DFT results

Q: What does GGA-PBEsol give for the Mg-Y-Pt compound Mg₄YPt₂ (space group P4₂/mnm)?
A: The electronic density of states near the Fermi level (within about 0.4 eV) is 0.519 states/eV per atom.

Q: What does r²SCAN give for a (100) slab of nickel gallium germanide Ni₂GaGe₂ (space group Pmmn) (6.0 Å film)?
A: The average nearest-neighbor distance is 2.404 Å, the geometric slab thickness excluding atomic radii is 4.455 Å and the smallest interatomic separation is 2.291 Å.

Q: What does HSE give for a Sb_{Te} center in rubidium copper titanium telluride Rb₂Cu₂TiTe₄ (space group C222) (1 in 16)?
A: The calculated widest band gap in the vicinity of the Fermi level is 0.684 eV, the calculated energy gap between occupied and unoccupied states is 0.610 eV, the net spin magnetization integrated over the cell is 1 μB and the highest spin magnetic moment among all atomic sites is 0.248 μB.

Q: What does TASK give for a neutral V_{Ga} center (next to 3 N and 1 P) in Ga₄Al₂N₃P₃ (space group R3) (24-atom cell)?
A: The net spin magnetization integrated over the cell is 0.999 μB and the highest spin magnetic moment among all atomic sites is 0.243 μB.

Q: What does SOGGA give for a neutral V_{Zn} center in Y-Zr-Zn compound YZrZn (space group Cmcm) (36-atom cell, from the pure elements) (remark: doubtful: it includes the strain energy of another functional's geometry)?
A: The defect formation energy is 1.52 eV.

Q: What does TPSS give for Cs2InCrI6 (space group Fm-3m) (remark: not the ground state)?
A: The highest spin magnetic moment among all atomic sites is 3.095 μB.

Q: What does WC give for the (001) surface of Ni8SnAs2 (space group P-1) (18.0 Å film) (remark: doubtful: it includes the strain energy of another functional's geometry)?
A: The surface energy is 1.86 J m⁻².

Q: What does GGA-PBEsol give for the Y-Rh-Pd-Ga compound YRh₂PdGa₄ (space group R3̄m) (remark: without LO-TO splitting)?
A: The maximum zone-center phonon frequency (no LO-TO splitting) is 215 cm-1.

Q: What does r²SCAN give for In2GaAlNP3 (space group Cm)?
A: The energy of mixing ΔE_mix (reference states: Ga₃AlNP₃ and In₃AlNP₃, both in space group R3m) is -48.03 meV per atom.

Task: estimate the r2SCAN+SOC result for a neutral V_{Rh} center in Zr-Ir-Rh-Zn compound Zr₃IrRh₂Zn₃ (space group P31m) (27-atom cell, from the pure elements) (remark: doubtful: it includes the strain energy of another functional's geometry).
Answer: defect formation energy 2.59 eV

Q: What does r²SCAN give for a neutral V_{Ge} center (4-fold site) in strontium zinc gallium germanide Sr₂ZnGa₄Ge₃ (space group P4̄m2) (40-atom cell, from the pure elements)?
A: The defect formation energy is 0.20 eV.

Q: What does r2SCAN+rVV10 give for the ruthenium palladium oxide RuPd₂O₆ (space group P3̄1m)?
A: The unit-cell parameter a is 5.305 Å, the unit cell dimension c is 4.166 Å, the D_calc is 6.703 g/cc, the average nearest-neighbor distance is 1.995 Å and the average nearest-neighbor distance around Pd (CN = 6) is 2.019 Å.

Task: estimate the r²SCAN result for the (110) surface of BaSrSi (space group F-43m) (5.5 Å film).
Answer: calculated minimum direct energy gap 0.513 eV

Task: estimate the r²SCAN result for an atomically thin sheet of tantalum cobalt telluride TaCoTe₅ (space group Cmcm) (1 layer) (remark: doubtful: it includes the strain energy of another functional's geometry).
Answer: heat of formation -0.21 eV/atom

Q: What does GGA-PBEsol give for an As_{Te} center in HfTeH₂ (space group R3m) (1 in 16) (remark: doubtful)?
A: The substitution energy is 0.47 eV.

Task: estimate the AM05 result for a (112̄0) slab of Pd-Ni-Au compound Pd₂NiAu (space group R3̄m) (4.1 Å film).
Answer: vacuum work function 4.59 eV

Task: estimate the HISS result for the Rh-Pt-Cu compound RhPt₂Cu₅ (space group I4/mmm).
Answer: calculated band gap 0.00 eV

Task: estimate the AM05 result for the Sc-Ru-Co compound Sc₆RuCo (space group I4/mmm).
Answer: electronic density of states near the Fermi level (within about 0.2 eV) 1.375 states/eV per atom and highest spin magnetic moment among all atomic sites 0.001 μB

Task: estimate the GGA-PBEsol result for the strontium magnesium zinc germanide SrMgZnGe₂ (space group I4̄m2).
Answer: lowest zone-center optical phonon frequency (negative if imaginary) 52.89 cm-1

Task: estimate the r2SCAN+D4 result for a neutral V_{Te} center (next to 3 Hg and 1 Zn) in magnesium mercury zinc telluride MgHgZn₂Te₄ (space group P3m1) (32-atom cell, from the pure elements).
Answer: defect formation energy 1.90 eV

Task: estimate the GGA-PBEsol result for the Ir-Ag-Pt-Cu compound Ir₈AgPtCu₂ (space group Imm2).
Answer: V/N 14.0 Å3/atom

Q: What does GGA-PBEsol give for TiVCrMn (space group F-43m)?
A: The electronic density of states near the Fermi level (within about 0.4 eV) is 1.163 states/eV per atom.

Task: estimate the r²SCAN result for a neutral V_{Mo} center (site 4 of 5) in tantalum molybdenum nitride TaMo₇N₈ (space group Cm) (32-atom cell).
Answer: electronic density of states near the Fermi level (within about 0.4 eV) 0.402 states/eV per atom

Task: estimate the r²SCAN result for the Pt-Pd compound Pt₃Pd₇ (space group C2/m).
Answer: electronic density of states near the Fermi level (within about 0.2 eV) 1.804 states/eV per atom

Q: What does GGA-PBEsol give for the (101) surface of Hf5MnSb2 (space group I4/mcm) (9.8 Å film)?
A: The calculated band gap is 0.00 eV.

Task: estimate the DFT-LDA result for Hf₂TaS₃Se₃ (space group R3) (remark: doubtful: it includes the strain energy of another functional's geometry).
Answer: heat of formation -1.31 eV/atom

Q: What does PBEsol+D3(BJ) give for an In_{Ga} center (site 2 of 4) in Ga₇NAs₆ (space group I4̄m2) (1 in 14) (remark: doubtful: it includes the strain energy of another functional's geometry)?
A: The substitution energy is 0.52 eV.

Q: What does LAK give for Ta3S4 (space group P63/m)?
A: The electronic density of states near the Fermi level (within about 0.4 eV) is 0.361 states/eV per atom.

Q: What does DD-r2SCANH give for half-Heusler TiPtGe?
A: The calculated widest band gap in the vicinity of the Fermi level is 1.369 eV and the calculated energy gap between occupied and unoccupied states is 1.369 eV.

Q: What does DFT-LDA give for a neutral V_{La} center in Ba-Mg-La compound BaMg₃La₂ (space group P4/mmm) (24-atom cell, from the pure elements) (remark: doubtful: it includes the strain energy of another functional's geometry)?
A: The defect formation energy is 1.81 eV.

Task: estimate the GGA-PBEsol result for a neutral V_{Ge} center (next to 2 Ge and 2 Si) in Si₃Ge₂Sn (space group P1) (48-atom cell, from the pure elements) (remark: doubtful: a label or description may not fit the structure that was computed).
Answer: defect formation energy 0.94 eV

Q: What does PET-OMat-S (machine-learned potential) give for the yttrium lead nitride Y₇PbN₈ (space group Fmmm) (close pair)?
A: The pairwise interaction energy ΔE_int (positive = repulsive) is -0.040 eV.